Calculated properties

PBEsol on HSE06 geometries predicts that Zr on the Hf site complexed with In on the Hf site in monoclinic HfO2 [P21/c] (charge +1, spin 1, about C1 symmetry, nucleus: O with 2 Hf at 2.07 to 2.11 Å and 1 O at 2.32 Å, 2.98 Å from the atom with the most spin) has an a_iso(¹⁷O) of -13.3 MHz, an anisotropic part b of the ¹⁷O hyperfine interaction (A∥ = a_iso + 2b) of -36.2 MHz, a C_Q(¹⁷O) of -8.15 MHz and a N↑ − N↓ in the atom's Voronoi cell of 0.511 electrons.